DFT results

compound  symmetry  functional  density of states N(E) averaged over approximately EF ± 0.4 eV [states/eV per atom]
RuRh2NiAl4  Amm2  vdW-DF-cx  0.308